First-principles data

SnSiC2 (P3m1), Ta substituting for Sn (site 2 of 3), 1 in 9 / SevenNet-0 (machine-learned potential) / energy of substitution: -2.49 eV
trigonal PtSTe (P3m1), Cl-for-Te substitution (ClTe), 1-in-9 replacement / PBEsol / energy of substitution: 0.55 eV
zinc-blende InSb (F-43m), Cd substituting for In, 1 in 16 / WC (remark: doubtful: it includes the strain energy of another functional's geometry) / energy of substitution: 0.52 eV
3R-copper aluminum oxide, Ge-for-Al substitution (GeAl), 1-in-7 replacement / PBEsol+D3(BJ) (remark: doubtful: it includes the strain energy of another functional's geometry) / energy of substitution: 5.30 eV
hafnium diselenide (HfSe2), Bi-for-Hf substitution (BiHf) in a sheet, 1-in-12 replacement / PBEsol (remark: doubtful: the k-mesh, or the interpolation on it, may be too coarse) / energy of substitution: 3.65 eV
hexagonal Ta2NbN3 (P-6m2), S-for-N substitution (SN) (next to 3 Nb and 3 Ta), 1-in-12 replacement / MACE-MPA-0 (machine-learned potential) / energy of substitution: 2.30 eV
VCoSi (F-43m), Ga substituting for Si, 1 in 8 / PET-OMAD-S (machine-learned potential) / energy of substitution: 1.25 eV
hexagonal LaPt2Zn (P63/mmc), Al-for-Zn substitution (AlZn) (site 1 of 3), 1-in-6 replacement / PBE (remark: doubtful: it includes the strain energy of another functional's geometry) / energy of substitution: -0.62 eV
BaCaAl8 (Cmmm), K substituting for Ba, 1 in 4 / WC (remark: doubtful: it includes the strain energy of another functional's geometry) / energy of substitution: 1.51 eV
cubic HgTi3 (Pm-3m), Cd-for-Hg substitution (CdHg), 1-in-8 replacement / PBEsol (remark: doubtful: it includes the strain energy of another functional's geometry) / energy of substitution: 0.81 eV
orthorhombic MnPd2 (Pnma), Cr-for-Mn substitution (CrMn), 1-in-8 replacement / PBEsol / energy of substitution: 0.56 eV
wurtzite CdS (P63mc), In substituting for Cd, 1 in 18 / r2SCAN / energy of substitution: 0.98 eV
monoclinic SiGe5N8 (Pm), Al-for-Ge substitution (AlGe) (site 3 of 5), 1-in-10 replacement / PBEsol / energy of substitution: -1.03 eV
trigonal CuSb2GaTe5 (P3m1), I-for-Te substitution (ITe) (site 5 of 5), 1-in-20 replacement / PBE+D3(BJ) / energy of substitution: -0.42 eV
hexagonal WSSe (P-6m2), Bi-for-W substitution (BiW) (next to 6 S), 1-in-8 replacement / r2SCAN+rVV10 (remark: doubtful: it includes the strain energy of another functional's geometry) / energy of substitution: 5.47 eV
marcasite-type RuP2 (Pnnm), Rh substituting for Ru, 1 in 8 / PBE / energy of substitution: 0.19 eV
rhombohedral CdPtF6 (R-3), In-for-Pt substitution (InPt), 1-in-4 replacement / MACE-MPA-0 (machine-learned potential) / energy of substitution: -3.92 eV
monoclinic CaFe2Si4O12 (C2), F-for-O substitution (FO) (site 5 of 6), 1-in-24 replacement / WC (remark: not the ground state; doubtful: it includes the strain energy of another functional's geometry) / energy of substitution: -0.39 eV
mercuric sulfate (HgSO4), Al-for-Hg substitution (AlHg) in a sheet, 1-in-4 replacement / PBE / energy of substitution: -5.46 eV
Ga3AlO6 (R3), Sn substituting for Ga (site 2 of 3), 1 in 12 / LDA (remark: doubtful: it includes the strain energy of another functional's geometry) / energy of substitution: 3.29 eV
tetragonal tantalum arsenide (TaAs) (I41md), P-for-As substitution (PAs), 1-in-18 replacement / PBE / energy of substitution: -0.75 eV
TaW3S8 (Pmm2), Bi substituting for W (site 3 of 3), 1 in 6 / rev-vdW-DF2 / energy of substitution: 5.59 eV
rhombohedral lithium nitrate (LiNO3) (R-3c), Co-for-Li substitution (CoLi), 1-in-8 replacement / PW91 (remark: doubtful: it includes the strain energy of another functional's geometry) / energy of substitution: 3.95 eV
orthorhombic Ti2GeSi3 (C2221), Al-for-Ge substitution (AlGe), 1-in-4 replacement / PBEsol / energy of substitution: 0.26 eV